single N atom on hydroxylated monoclinic-phase ZrO₂(001) with a bridging OH density of 7.5 nm⁻², surface coverage 0.93 /nm² | r2SCAN+rVV10 (remark: a bond of the surface opens) | length of the shortest adsorbate-to-surface N-Zr bond 2.14 Å | length of the shortest adsorbate-to-surface N-O bond 1.31 Å | minimum H-bond length, surface O-H···N (H···acceptor distance) 2.21 Å